| crystal | case | functional | remark | weakening of adsorption relative to the clean surface (positive if weaker) [eV] |
|---|---|---|---|---|
| HCO on Cp-precovered Ru(10-15) (1.8 Cp/nm²) | slab area 1.69 × 10⁻¹⁴ cm² per cell | r2SCAN+rVV10//rev-vdW-DF2 | the same calculation in rev-vdW-DF2 missed its lab check on clean surfaces; the clean surface's cell may differ in width | 0.08 |